rev-vdW-DF2 run on the reaction CH3CH2CH* → CH3CH2C* + H* on Ir(100) finished: C-H distance in the transition state (breaking bond) = 1.36 Å, magnitude of the transition state's imaginary frequency (rigid slab) = 176 cm-1, net Bader charge on the adsorbate in the transition state = -0.21 e, zero-point correction to the forward barrier = -0.14 eV
rev-vdW-DF2 run on reaction Rh(EtCp)(CO)2* → Rh(cyclo[C(CHCH3)CHCHCHCH])(CO)2* + H* on Rh(111) precovered with 1.3 (EtCp) per nm², in-plane cell area 1.57 nm² finished: C-H distance in the transition state (breaking bond) = 1.55 Å, magnitude of the transition state's imaginary frequency (rigid slab) = 922 cm-1, net Bader charge on the adsorbate in the transition state = -0.37 e, zero-point correction to the forward barrier = -0.18 eV